First-principles data

We ran r²SCAN+rVV10 on NiCaBa (P2_1/m) (+2% [100] uniaxial strain, lateral dimensions fixed) and found that its strain-induced change in total energy is 0.888 meV per atom and its uniaxial stress σ (positive in tension) is 0.395 GPa.
When rhombohedral diantimony tritelluride (R-3m) (+1.6% uniaxial strain parallel to [1-100]) is calculated with SCAN+rVV10, the strain-induced change in total energy is 1.308 meV per atom and the uniaxial stress σ (positive in tension) is 0.840 GPa.